crystal	symmetry	method	width of hyperbolic range [eV]	mean interband ε2 from 800 to 2500 nm
MgIrGe	No. 129	r2SCAN	0.00	9.2
CaRhIr	No. 74	r2SCAN	0.00	51
FeCo4	I4/mmm	r2SCAN	0.00	22
Y₃Pt₂	No. 164	r2SCAN	0.00	26